formula & case & method & remark & net Hf growth per cycle (100 °C) [atoms/nm²] & net Si growth per cycle (100 °C) [atoms/nm²] & net Hf growth per cycle (200 °C) [atoms/nm²] & net Si growth per cycle (200 °C) [atoms/nm²] & net Hf growth per cycle (300 °C) [atoms/nm²] & net Si growth per cycle (300 °C) [atoms/nm²] \\
\hline
thermal ALD of HfSi on Si-terminated HfSi(210) (axes b < c < a) from HfI4, then SiCl4, then H2 & doses: 10 Pa for 2 s then 100 Pa for 10 s then 100 Pa for 10 s, with 5 s purges & a mean-field microkinetic model on r2SCAN+rVV10//rev-vdW-DF2 (worse than guessing on published processes) & this model missed its lab check; some by-products' volatility is assumed; no growth of HfSi; that may be false, as this functional puts deposition too far uphill & 0.00 & 0.00 & 0.00 & 0.00 & 0.00 & 0.00 \\